Calculations on the (001) monoclinic Ag3Al surface in #15 (film thickness 9.4 Å) with r2SCAN yield an E_surf of 0.89 J m-2.
With r2SCAN, we obtain for the (100) tetragonal Ni5Ga2Si surface in #139 (film thickness 9.1 Å) a WF of 4.83 eV.
With rVV10, we obtain for monoclinic ordered HfTe1.5Se1.5 in #6 an enthalpy of formation of -0.75 eV per atom.
Experimentally, undoped SiO2 (phase not stated) has a band gap of 8.6 eV. With PBEsol, we obtain for iron incorporated on the silicon sublattice in tetragonal silica in #122 (with 25% iron) (remark: doubtful: the cells may differ in a second way, such as a distortion that only some of them made, so their differences needn't come from the stated change) a calculated largest gap near EF of 2.220 eV and a calculated energy gap between occupied and unoccupied states of 0.000 eV.